Computed values

Pd6CuIn (No. 123), Pt_Pd center (next to 2 Cu, 2 In and 8 Pd), 1 in 24 by HISS -> density of states within about 0.4 eV of the Fermi level 0.529 states/eV per atom
Cu3AsSe4 (P-43m) by MS-B86bl -> density of states within about 0.4 eV of the Fermi level 0.455 states/eV per atom
Ti3CoZn2 (No. 123) by r²SCAN (remark: doubtful: the cells may be in different spin or electronic states, so their differences needn't come from the stated change) -> density of states within about 0.4 eV of the Fermi level 0.891 states/eV per atom
Zr3AgZn2 (No. 123) by r2SCAN+SOC -> density of states within about 0.4 eV of the Fermi level 0.695 states/eV per atom